First-principles data

Crystal, Space group, Case, Functional, Lowest ω_opt(Γ) (< 0 if imaginary) [cm⁻¹]
AgAl, P6̄m2, uniaxial [0001] strain of +1.6%, GGA-PBE, 118.4